Calculated properties

According to DFT (r2SCAN), Ga4Nb3Zr2 in P21/c, no. 14 has an electrons per atom (filled shells, Zr 4d) of 3.0, a band centre from the Fermi level (filled shells, Zr 4d) of -1.55 eV, an electrons per atom (filled shells, Nb 4d) of 4.3, a band centre from the Fermi level (filled shells, Nb 4d) of -1.69 eV, an electrons per atom (filled shells, Ga 4s) of 1.0 and a band centre from the Fermi level (filled shells, Ga 4s) of -6.63 eV.
At the DFT (r2SCAN) level, Al6Cu3Ni in P3m1, no. 156 shows an interband ε2 (3 eV) of 25 and an interband ε2 (5 eV) of 6.5.